Simulation summary

Task: estimate the EAM (force field) result for Co1 Fe1 Ni2 (Pmmm).
Answer: cell volume per atom 11.1 Å^3/atom